Calculated properties

When ordered PbTe₀.₅Se₀.₅ in P4/mmm, No. 123 is calculated with rev-vdW-DF2 (remark: doubtful: it includes the strain energy of another functional's geometry), the energy of mixing from PbSe and PbTe in the Fm-3m structure is 35.13 meV/atom.